Computed values

| Formula | Symmetry | Case | Theory | Remark | Result |
|---|---|---|---|---|---|
| pyrite-type RuO2 | - | substitutional Bi impurity at the Ru site, 1 out of 8 | PBEsol | - | electronic density of states near the Fermi level (within about 0.4 eV) 0.579 states/eV per atom |
| tetragonal Ca2PtZn3Ga4 | #115 | neutral Pt-on-Ga antisite defect (site 2 of 3), cell size N_atoms = 30 | r2SCAN+SOC | - | electronic density of states near the Fermi level (within about 0.4 eV) 0.404 states/eV per atom |
| MgTiPdIn | P4mm | Ge substituting for In, 1 in 8 | vdW-DF-C09 | - | electronic density of states near the Fermi level (within about 0.4 eV) 0.781 states/eV per atom |
| orthorhombic Ni6In2SnSb | #25 | - | PBEsol | - | electronic density of states near the Fermi level (within about 0.4 eV) 0.614 states/eV per atom |
| tetragonal Sc2ZrIr9 | #123 | neutral Sc vacancy defect, cell size N_atoms = 24 | PBEsol | - | electronic density of states near the Fermi level (within about 0.4 eV) 0.878 states/eV per atom |
| Ni5AlSe2 | - | neutral Se-on-Ni antisite defect (10-fold site) in a sheet, cell size N_atoms = 32 | LDA | - | electronic density of states near the Fermi level (within about 0.4 eV) 0.558 states/eV per atom |
| orthorhombic BaAg2In2 | #67 | - | HSE06 | - | electronic density of states near the Fermi level (within about 0.4 eV) 0.528 states/eV per atom |
| Y6PSe3S2 | C2/m | - | r2SCAN | - | electronic density of states near the Fermi level (within about 0.4 eV) 0.361 states/eV per atom |
| cubic BaSrCaFeO6 | #216 | substitutional Sc impurity at the Ca site, 1 out of 4 | MS-B86bl | - | electronic density of states near the Fermi level (within about 0.4 eV) 0.321 states/eV per atom; spin polarization P close to the Fermi level -77.29 %; net magnetic moment of the simulation cell (spin only) 15 μ_B; max. atomic spin moment m_s 2.296 μ_B |
| MnAl2 | Cmcm | - | LDA | not the ground state | electronic density of states near the Fermi level (within about 0.4 eV) 0.513 states/eV per atom; spin polarization P close to the Fermi level -36.27 %; max. atomic spin moment m_s 2.383 μ_B |
| cubic Hf4Ru7Ge6 | #229 | substitutional Nb impurity at the Hf site, 1 out of 8 | LAK | - | electronic density of states near the Fermi level (within about 0.4 eV) 0.454 states/eV per atom |
| orthorhombic Y3ZnN | #62 | substitutional Cu impurity at the Zn site, 1 out of 8 | r2SCAN | doubtful: the average over energy may be far from the value at the Fermi level itself, and can even change the other way | electronic density of states near the Fermi level (within about 0.4 eV) 0.372 states/eV per atom |